When Y3PdAl5 [P-62m] is calculated with MACE-MPA-0 (machine-learned potential), the energy of formation is -0.65 eV per atom.